Calculations on NaScGe2O6 (space group C2/c) with HSE yield a theoretical least direct gap of 5.65 eV and a theoretical band gap with spin-orbit coupling of 5.57 eV.

Calculations on famatinite-type InGa3P4 (space group I-42m) with r²SCAN yield a theoretical least direct gap of 1.80 eV.

With HSE, we obtain for orthorhombic RbSnO$_5$As (space group Pna2$_1$, No. 33) a theoretical least direct gap of 4.25 eV, a density of 4.66 g/cm³ and an energy above competing phases of -34 meV/atom.

Calculations on cubic magnesium nitrate (Mg(NO$_3$)$_2$) (space group Pa$\bar{3}$, No. 205) with HSE yield a theoretical least direct gap of 5.95 eV.